Simulation summary

Within LDA, PbSiCSn [R3m] is found to have a K0 of 60 GPa. Within HSE06, Ag2ZnGa2 [P-3m1] is found to have a K0 of 67 GPa. GaSbO4 [F-43m] was studied in WC, where its K0 equals 82 GPa. Within rVV10, SnGeBi2Se5 [R3m] is found to have a K0 of 34 GPa. Within PBEsol, IrNiCuAl3 [P4mm] is found to have a K0 of 179 GPa. Within LC-ωPBE, Ba2CaZn3O3S3 [R3] is found to have a K0 of 68 GPa. ScYAl2N4 [P2/m] was studied in PET-OMAD-S (machine-learned potential), where its K0 equals 197 GPa. AlVO4 [F-43m] was studied in BLYP+U, where its K0 equals 92 GPa. Within PBEsol, Cd3PbS4 [Pm-3m] is found to have a K0 of 74 GPa. LaCu4In [Cmmm] was studied in PBEsol, where its K0 equals 103 GPa. Within PET-OMat-S (machine-learned potential), ordered Sr0.5Ca0.5Au [Amm2] is found to have a K0 of 41 GPa. Within rVV10, Sn3Se4Te2 [P-3m1] is found to have a K0 of 25 GPa. Within HSE06, Mg2La2Pd [I4/mmm] is found to have a K0 of 41 GPa. In2GaBAs4 [Pmm2] was studied in PBEsol, where its K0 equals 69 GPa. CoGa2 [P4/mmm] was studied in HSE06, where its K0 equals 137 GPa. RbKSe5 [Cm] was studied in PET-OMat-S (machine-learned potential), where its K0 equals 13 GPa. Within PET-OMat-S (machine-learned potential), AuPd2Sn [I-4m2] is found to have a K0 of 130 GPa. Mg3Sc4Hf [P4/mmm] was studied in PBEsol, where its K0 equals 56 GPa. Within PET-OMat-S (machine-learned potential), HfCo2B2 [I4/mmm] is found to have a K0 of 246 GPa. ordered HgS0.75Te0.25 [Amm2] was studied in Stillinger-Weber (force field), where its K0 equals 60 GPa. Within HSE06, CaHfIr2Al [I-4m2] is found to have a K0 of 130 GPa. Fe3GaN [Pm-3m] was studied in r2SCAN, where its K0 equals 276 GPa. cubic perovskite BaNbO3 (at 10 gigapascals) was studied in PET-OMAD-S (machine-learned potential), where its K0 equals 224 GPa. RuNiCu [I4mm] was studied in PBEsol, where its K0 equals 232 GPa. Within PET-OMAD-S (machine-learned potential), ordered KLiSe0.5S0.5 [Imma] is found to have a K0 of 26 GPa. Within PET-OMAD-S+D3(BJ) (machine-learned potential), ZrOsIrAl [F-43m] is found to have a K0 of 235 GPa. Within PET-OMat-S (machine-learned potential), BaSrAsI [R3m] is found to have a K0 of 23 GPa. calcite LuBO3 was studied in r2SCAN, where its K0 equals 161 GPa. Within PBEsol, SrAg2S2 [P-3m1] is found to have a K0 of 66 GPa. ordered Sn0.25Ge0.25Si0.5O2 [C2/m] was studied in PBEsol, where its K0 equals 251 GPa. Within HISS, AgMn2GaTe4 [I-42m] is found to have a K0 of 44 GPa. Within SOGGA, LaYAuZn [F-43m] is found to have a K0 of 72 GPa.